Relaxed structures from a DFT study of Cu on Ga's site in GaAlAs2 (P-4m2)

They can include metastable forms and reference structures, such as a clean host or a free molecule. Learned potentials proposed many of the starting structures, and made any amorphous part.

A periodic cell (Al12As24CuGa11, charge +1, net moment 3 μB), relaxed in DD-RSH-CAM:
48
Lattice="-4.0142 -8.0284 -5.6691 4.0142 -8.0284 5.6691 -8.0284 4.0142 5.6691" pbc="T T T"
Cu -4.007 -8.031 -5.633
Al -6.027 -6.028 -2.849
As -2.009 -12.036 -1.421
As -6.014 -8.036 -1.445
As -2.015 -8.037 -1.437
As -6.04 -4.014 -1.435
As -2.021 -4.02 -1.443
Ga -4.017 -8.032 -0.006
Ga -8.054 -4.027 0.009
Ga -4.023 -4.019 -0.01
As -0.012 -14.047 1.398
As -4.023 -10.041 1.434
As 0.008 -10.016 1.444
As -8.026 -6.035 1.426
As -4.01 -6.023 1.413
As 0.011 -6.035 1.441
As -8.029 -2.004 1.415
As -4.014 -2.011 1.419
As -0.001 -2.023 1.384
Al -6.042 -10.026 2.833
Al -2.011 -10.037 2.829
Al -10.046 -6.021 2.808
Al -6.011 -6.021 2.82
Al -2.007 -6.016 2.825
Al -10.041 -2.024 2.807
Al -6.022 -2.021 2.816
Al -2 -2.007 2.807
As -6.013 -8.022 4.234
As -1.985 -8.027 4.229
As -6.017 -4.019 4.225
As -2.005 -4.012 4.225
As -6.021 -0.015 4.222
As -6.075 -12.042 4.254
As 2.056 -8.018 4.264
Ga -8.023 -4.011 5.639
Ga -8.028 -0.026 5.635
Ga -4.012 0.003 5.647
Ga -8.018 -8.011 5.651
Ga -4 -8.031 5.655
Ga 0.018 -8.025 5.686
Ga -4.012 -4.011 5.653
Ga -0.009 -4.004 5.662
As -4.011 -6.022 7.077
As -0.012 -6.001 7.101
As -4.01 -2.004 7.074
Al -5.995 -6.026 8.5
Al -2.032 -6.03 8.502
Al -5.994 -1.989 8.499

A periodic cell (Al12As24CuGa11, charge +1, net moment 1 μB), relaxed in DD-RSH-CAM:
48
Lattice="-4.0142 -8.0284 -5.6691 4.0142 -8.0284 5.6691 -8.0284 4.0142 5.6691" pbc="T T T"
Al -2.007 -10.052 -2.829
Al -6.021 -6.008 -2.832
As -2.002 -12.076 -1.424
As -6.024 -8.026 -1.419
As -2.006 -8.027 -1.43
As -6.045 -3.993 -1.411
As -2.01 -3.982 -1.413
Ga -4.011 -8.029 -0.017
Ga -8.082 -4.014 -0.042
Ga -4.023 -4.005 -0.011
As -4.019 -10.04 1.417
As 0.003 -10.044 1.414
As -8.042 -6.016 1.429
As -4.019 -6.021 1.421
As -0.001 -6.018 1.419
As -8.037 -2.002 1.425
As -4.004 -1.993 1.43
As 0.004 -14.037 1.49
As 0.002 -2.017 1.485
Al -6.019 -10.061 2.809
Al -2.009 -10.04 2.804
Al -6.028 -6.024 2.811
Al -2.009 -6.025 2.812
Al -10.029 -1.989 2.838
Al -6.022 -1.999 2.806
Al -2.002 -2.016 2.84
As -6.076 -12.045 4.233
As -6.017 -8.042 4.227
As -1.986 -8.035 4.231
As 2.059 -8.033 4.232
As -6.019 -4.013 4.227
As -2.012 -4.035 4.249
As -6.024 0.01 4.236
Ga -8.02 -8.068 5.642
Ga -4.002 -8.035 5.635
Ga 0.05 -8.028 5.615
Ga -8.025 -4.012 5.632
Ga -8.024 0.034 5.65
Ga -4.017 -4.021 5.654
Ga 0.005 -4.024 5.654
Ga -4.018 0.005 5.657
As -4.015 -6.036 7.088
As 0.009 -6.032 7.095
As -4.018 -2.012 7.086
Al -6.022 -6.003 8.474
Al -1.999 -6.004 8.476
Al -6.023 -2.032 8.476
Cu -4.013 -4.016 11.328
